First-principles data

Within r2SCAN+rVV10, PtTe (R$\bar{3}$m) is found to have an electrons per atom (filled shells, Pt 5d) of 8.9, a band centre from the Fermi level (filled shells, Pt 5d) of -3.49 eV, an electrons per atom (filled shells, Te 5s) of 1.9, a band centre from the Fermi level (filled shells, Te 5s) of -11.80 eV, an electrons per atom (filled shells, Te 5p) of 4.0 and a band centre from the Fermi level (filled shells, Te 5p) of -3.74 eV.